DFT results

According to r²SCAN, YRbSiO<sub>4</sub> in #11 has an electron mass (along b) of 0.47 m_e, an electron mass (at 6° from [10−1]) of 0.53 m_e and an electron mass (at 23° from the normal to the bc plane) of 0.59 m_e. At the r²SCAN level, CaHgO2 in R-3m shows an electron mass (in the ab plane) of 1.1 m_e and an electron mass (along c) of 0.33 m_e. According to r2SCAN+U+rVV10, SnFeRb<sub>2</sub>Cl<sub>6</sub> in #71 has an electron mass (along a) of 1.4 m_e, an electron mass (along c) of 2.5 m_e and an electron mass (along b) of 2.7 m_e. According to r2SCAN+rVV10, Sc<sub>2</sub>OCl<sub>3</sub> in #12 has an electron mass (at 2° from a) of 5.7 m_e, an electron mass (along b) of 10 m_e and an electron mass (at 2° from the normal to the ab plane) of 11 m_e. At the r2SCAN+rVV10 level, Au<sub>2</sub>BaSiSe<sub>3</sub>S in #1 shows an electron mass (at 9° from a) of 0.22 m_e, an electron mass (at 8° from [01−1]) of 0.29 m_e and an electron mass (at 4° from [1−1−1]) of 0.40 m_e. At the r²SCAN level, Zn<sub>2</sub>MgCaH<sub>8</sub> in #147 shows an electron mass (in the ab plane) of 1.2 m_e and an electron mass (along c) of 1.2 m_e. According to r2SCAN+rVV10, NpNa<sub>2</sub>Cl<sub>5</sub> in #63 has an electron mass (along a) of 6.3 m_e. According to r2SCAN+U, MnPtHfO6 in P42nm has an electron mass (in the ab plane) of 1.2 m_e and an electron mass (along c) of 2.1 m_e. At the r²SCAN level, SmSrLiS<sub>3</sub> in #12 shows an electron mass (along b) of 0.30 m_e, an electron mass (along c) of 0.40 m_e and an electron mass (normal to the bc plane) of 1.0 m_e. According to r2SCAN+rVV10, MgK<sub>2</sub>Br<sub>2</sub>Cl<sub>2</sub> in #139 has an electron mass (in the ab plane) of 0.37 m_e and an electron mass (along c) of 0.40 m_e. At the r²SCAN level, CuHoPbSe<sub>3</sub> in #62 shows an electron mass (along b) of 0.46 m_e, an electron mass (along c) of 0.47 m_e and an electron mass (along a) of 1.4 m_e. According to r2SCAN+U+rVV10, Mn<sub>2</sub>CuTl<sub>3</sub>Cl<sub>8</sub> in #164 has an electron mass (in the ab plane) of 1.4 m_e and an electron mass (along c) of 1.0 m_e.